[PBEsol] rhombohedral MgPb3SnS5 [R3m], (11-20) face, film thickness 8.1 Å (remark: doubtful: the cells may differ in a second way, such as a distortion that only some of them made, so their differences needn't come from the stated change): electron affinity χ = 3.27 eV
[HSE06] TiCoNi2Al2, (010) surface slab, around 12 Å in thickness, indices relative to the ordered structure's axes, outermost Al exchanged for Si: work function φ = 4.97 eV